Within TASK, a vacant O site with 2 N occupying 2 adjacent O sites, near the amorphous HfO2/amorphous InGaZn4O7 interface (0.6 Å into the amorphous InGaZn4O7 from interface 1) (remark: one site in one model; one charge is only metastable; the glass itself may hold the carrier; includes a wider rearrangement of the stack; the same calculation in HSE06 missed its lab check) is found to have a transition level above valence band of amorphous InGaZn4O7 (0/-2) of 3.05 eV.